Computed values

Formula; System; Functional; Remark; Result
gaseous Pt(C2H4)(CO)3; name: tricarbonyl(ethylene)platinum; G0W0@ωB97X-D3(BJ)//ωB97X-D3(BJ); not checked against measurements; "binding energy of occupied level 7, counted from the highest, with levels of like energy grouped 15.9 eV; binding energy of occupied level 8, counted from the highest, with levels of like energy grouped 16.6 eV; binding energy of occupied level 9, counted from the highest, with levels of like energy grouped 16.7 eV; binding energy of occupied level 10, counted from the highest, with levels of like energy grouped 19.0 eV; binding energy of occupied level 11, counted from the highest, with levels of like energy grouped 19.2 eV; binding energy of occupied level 12, counted from the highest, with levels of like energy grouped 20.0 eV"
gaseous Ge(CF3); name: (trifluoromethyl)germanium; G0W0@ωB97X-D3(BJ)//ωB97X-D3(BJ); not checked against measurements; "binding energy of occupied level 7, counted from the highest, with levels of like energy grouped 16.1 eV; binding energy of occupied level 8, counted from the highest, with levels of like energy grouped 16.5 eV; binding energy of occupied level 9, counted from the highest, with levels of like energy grouped 16.5 eV; binding energy of occupied level 10, counted from the highest, with levels of like energy grouped 19.6 eV; binding energy of occupied level 11, counted from the highest, with levels of like energy grouped 19.6 eV; binding energy of occupied level 12, counted from the highest, with levels of like energy grouped 19.8 eV"
gaseous Nb(NMe2)2; name: bis(dimethylamido)niobium; G0W0@ωB97X-D3(BJ)//ωB97X-D3(BJ); not checked against measurements; "binding energy of occupied level 7, counted from the highest, with levels of like energy grouped 11.2 eV; binding energy of occupied level 8, counted from the highest, with levels of like energy grouped 13.1 eV; binding energy of occupied level 9, counted from the highest, with levels of like energy grouped 13.8 eV; binding energy of occupied level 10, counted from the highest, with levels of like energy grouped 15.1 eV; binding energy of occupied level 11, counted from the highest, with levels of like energy grouped 15.4 eV; binding energy of occupied level 12, counted from the highest, with levels of like energy grouped 15.9 eV"
gaseous SiMe(NHMe); name: methyl(methylamido)silicon; G0W0@ωB97X-D3(BJ)//ωB97X-D3(BJ); -; "binding energy of occupied level 7, counted from the highest, with levels of like energy grouped 15.2 eV; binding energy of occupied level 8, counted from the highest, with levels of like energy grouped 15.7 eV; binding energy of occupied level 9, counted from the highest, with levels of like energy grouped 17.4 eV"
gaseous Mo(CO)3(CNMe); name: tricarbonyl(methyl isocyanide)molybdenum; G0W0@ωB97X-D3(BJ)//ωB97X-D3(BJ); not checked against measurements; "binding energy of occupied level 7, counted from the highest, with levels of like energy grouped 14.3 eV; binding energy of occupied level 8, counted from the highest, with levels of like energy grouped 14.7 eV; binding energy of occupied level 9, counted from the highest, with levels of like energy grouped 14.9 eV; binding energy of occupied level 10, counted from the highest, with levels of like energy grouped 16.9 eV; binding energy of occupied level 11, counted from the highest, with levels of like energy grouped 17.4 eV; binding energy of occupied level 12, counted from the highest, with levels of like energy grouped 17.9 eV"
gaseous BH(PH3); name: hydrido(phosphine)boron; G0W0@ωB97X-D3(BJ)//ωB97X-D3(BJ); not checked against measurements; "binding energy of occupied level 7, counted from the highest, with levels of like energy grouped 15.3 eV; binding energy of occupied level 8, counted from the highest, with levels of like energy grouped 15.4 eV; binding energy of occupied level 9, counted from the highest, with levels of like energy grouped 16.6 eV; binding energy of occupied level 10, counted from the highest, with levels of like energy grouped 22.5 eV"
gaseous Co(allyl)(CO); name: (allyl)(carbonyl)cobalt; G0W0@ωB97X-D3(BJ)//ωB97X-D3(BJ); not checked against measurements; "binding energy of occupied level 7, counted from the highest, with levels of like energy grouped 9.9 eV; binding energy of occupied level 8, counted from the highest, with levels of like energy grouped 10.3 eV; binding energy of occupied level 9, counted from the highest, with levels of like energy grouped 11.5 eV; binding energy of occupied level 10, counted from the highest, with levels of like energy grouped 11.6 eV; binding energy of occupied level 11, counted from the highest, with levels of like energy grouped 13.1 eV; binding energy of occupied level 12, counted from the highest, with levels of like energy grouped 13.1 eV"
gaseous SeH(OMe); name: hydrido(methoxo)selenium; G0W0@ωB97X-D3(BJ)//ωB97X-D3(BJ); -; binding energy of occupied level 7, counted from the highest, with levels of like energy grouped 16.4 eV
gaseous CHF2I; name: difluoroiodomethane; G0W0@ωB97X-D3(BJ)//ωB97X-D3(BJ); -; "binding energy of occupied level 7, counted from the highest, with levels of like energy grouped 18.0 eV; binding energy of occupied level 8, counted from the highest, with levels of like energy grouped 19.6 eV; binding energy of occupied level 9, counted from the highest, with levels of like energy grouped 19.8 eV"
gaseous MoCp2F2; name: bis(cyclopentadienyl)difluoromolybdenum; G0W0@ωB97X-D3(BJ)//ωB97X-D3(BJ); not checked against measurements; "binding energy of occupied level 7, counted from the highest, with levels of like energy grouped 12.1 eV; binding energy of occupied level 8, counted from the highest, with levels of like energy grouped 12.1 eV; binding energy of occupied level 9, counted from the highest, with levels of like energy grouped 12.5 eV; binding energy of occupied level 10, counted from the highest, with levels of like energy grouped 12.8 eV; binding energy of occupied level 11, counted from the highest, with levels of like energy grouped 13.1 eV; binding energy of occupied level 12, counted from the highest, with levels of like energy grouped 13.6 eV"
gaseous RhOI; name: iodooxorhodium; G0W0@ωB97X-D3(BJ)//ωB97X-D3(BJ); not checked against measurements; "binding energy of occupied level 7, counted from the highest, with levels of like energy grouped 11.5 eV; binding energy of occupied level 8, counted from the highest, with levels of like energy grouped 11.7 eV; binding energy of occupied level 9, counted from the highest, with levels of like energy grouped 12.0 eV; binding energy of occupied level 10, counted from the highest, with levels of like energy grouped 13.2 eV; binding energy of occupied level 11, counted from the highest, with levels of like energy grouped 13.6 eV; binding energy of occupied level 12, counted from the highest, with levels of like energy grouped 14.6 eV"
gaseous P(SiMe3)Cl2; name: dichloro(trimethylsilyl)phosphine; G0W0@ωB97X-D3(BJ)//ωB97X-D3(BJ); -; "binding energy of occupied level 7, counted from the highest, with levels of like energy grouped 13.2 eV; binding energy of occupied level 8, counted from the highest, with levels of like energy grouped 14.0 eV; binding energy of occupied level 9, counted from the highest, with levels of like energy grouped 14.4 eV; binding energy of occupied level 10, counted from the highest, with levels of like energy grouped 14.7 eV; binding energy of occupied level 11, counted from the highest, with levels of like energy grouped 14.9 eV; binding energy of occupied level 12, counted from the highest, with levels of like energy grouped 16.0 eV"
gaseous Ni(CO)3(thf); name: tricarbonyl(tetrahydrofuran)nickel; G0W0@ωB97X-D3(BJ)//ωB97X-D3(BJ); not checked against measurements; "binding energy of occupied level 7, counted from the highest, with levels of like energy grouped 13.2 eV; binding energy of occupied level 8, counted from the highest, with levels of like energy grouped 14.3 eV; binding energy of occupied level 9, counted from the highest, with levels of like energy grouped 14.4 eV; binding energy of occupied level 10, counted from the highest, with levels of like energy grouped 14.7 eV; binding energy of occupied level 11, counted from the highest, with levels of like energy grouped 15.1 eV; binding energy of occupied level 12, counted from the highest, with levels of like energy grouped 15.5 eV"
gaseous CrMe2; name: dimethylchromium; G0W0@ωB97X-D3(BJ)//ωB97X-D3(BJ); not checked against measurements; "binding energy of occupied level 7, counted from the highest, with levels of like energy grouped 10.1 eV; binding energy of occupied level 8, counted from the highest, with levels of like energy grouped 13.3 eV; binding energy of occupied level 9, counted from the highest, with levels of like energy grouped 13.4 eV; binding energy of occupied level 10, counted from the highest, with levels of like energy grouped 21.1 eV"
gaseous TaBr5; name: tantalum pentabromide; G0W0@ωB97X-D3(BJ)//ωB97X-D3(BJ); not checked against measurements; "binding energy of occupied level 7, counted from the highest, with levels of like energy grouped 14.1 eV; binding energy of occupied level 8, counted from the highest, with levels of like energy grouped 23.9 eV; binding energy of occupied level 9, counted from the highest, with levels of like energy grouped 24.4 eV; binding energy of occupied level 10, counted from the highest, with levels of like energy grouped 24.8 eV"
gaseous MoCl5(AsH3); name: (arsine)pentachloromolybdenum; G0W0@ωB97X-D3(BJ)//ωB97X-D3(BJ); not checked against measurements; "binding energy of occupied level 7, counted from the highest, with levels of like energy grouped 12.7 eV; binding energy of occupied level 8, counted from the highest, with levels of like energy grouped 13.2 eV; binding energy of occupied level 9, counted from the highest, with levels of like energy grouped 13.4 eV; binding energy of occupied level 10, counted from the highest, with levels of like energy grouped 14.0 eV; binding energy of occupied level 11, counted from the highest, with levels of like energy grouped 14.1 eV; binding energy of occupied level 12, counted from the highest, with levels of like energy grouped 14.6 eV"